Formula & Symmetry & Method & Remark & ω$_{max}$(Γ) [cm⁻¹] \\
\hline
PtPb & P6$_3$/mmc & PET-OMAD-S (machine-learned potential) & without LO-TO splitting & 155 \\